First-principles data

At the r2SCAN level, MgV$_{2}$O$_{6}$H$_{2}$ in Pnma, orthorhombic shows an enthalpy of formation of -2.29 eV per atom.
According to r²SCAN+U, magnesium nickel oxide (Mg$_{3}$Ni$_{4}$O$_{8}$) in R-3m, rhombohedral has a magnetic moment per atom of 0.00 Bohr magnetons per atom.
At the r2SCAN level, Mg3Mn2Te5 in Imm2 shows an enthalpy of formation of -0.87 eV per atom.
At the r2SCAN level, InAl3P4 in Pmc21 shows an enthalpy of formation of -0.64 eV per atom.
At the r²SCAN+rVV10 level, the (40-1) surface of NbMoTe3I in C2/m shows a work function of 4.84 eV.
According to r2SCAN, iridium silicide (Ir$_{2}$Si) in R-3m, rhombohedral has a calculated VBM–CBM gap of 0.00 eV.
At the PBEsol level, Pt9Al in P-62m shows a magnetic moment per atom of 0.00 Bohr magnetons per atom.
At the the study of a defect in DD-RSH-CAM (with r²SCAN+rVV10's lattice and size correction) level, N vacancy in BaCN2 in Pa-3 shows an anion-vacancy donor transition level below E$_{C}$ calculated with DD-RSH-CAM of 1.91 eV, an acceptor charge transition level (CTL) of the defect above E$_{V}$ in DD-RSH-CAM of 5.13 eV and a distance of the deepest charge transition level from the closer band edge, calculated with DD-RSH-CAM of 1.91 eV.
According to r2SCAN, SrGeO$_{3}$ in Pm-3m, cubic has an elastic shear modulus of 136 GPa and a modulus of elasticity of 331 GPa.
According to r2SCAN, SrCu2Ge2 in I4/mmm has a calculated VBM–CBM gap of 0.00 eV.
According to HSE06, thulium beryllium oxide (Tm$_{2}$BeO$_{4}$) in Pnma, orthorhombic (remark: 4f levels left out) has a calculated smallest direct gap of 5.81 eV and a calculated band-gap energy (incl. SOC) of 5.80 eV.
According to r²SCAN+rVV10, Hg$_{3}$O$_{2}$Cl$_{2}$ in P2$_{1}$/c, monoclinic has a compression modulus of 27 GPa.